First-principles data

At the DFT-r2SCAN level, the Nb5Pd4P4(1 1 0) surface in I4/m (a half layer of Pd termination above NbP) shows a work function Φ of 4.1 eV.
At the DFT-r2SCAN level, the La3Au4Ge4(0 0 1) surface in Immm (a half layer of La termination above LaGe2) shows a work function Φ of 2.2 eV.
At the DFT-r2SCAN level, the CrRh2Te4(2 0 -1) surface in C2/m (Te termination above Rh) shows a work function Φ of 4.7 eV.
According to DFT-r2SCAN, the ordered Zr0.5Ti0.5N(0 0 1) surface in P4/mmm (ZrN termination above TiN) has a work function Φ of 2.0 eV.